At the r2SCAN+rVV10 level, a free-standing ZrO₂ slab (parent phase: monoclinic P21/c, orientation: (100), cation layers: 6) (with 1 × (3 O replaced by 2 N) on each face per 28 Å² cell) (remark: not checked against measurements) shows a surface stress along the cell's 5.23 Å edge (positive if tensile) of -3.13 N/m, a surface stress perpendicular to the cell's 5.23 Å edge (positive if tensile) of -2.69 N/m and a magnitude of the shear surface stress along the cell's 5.23 Å edge of 2.66 N/m.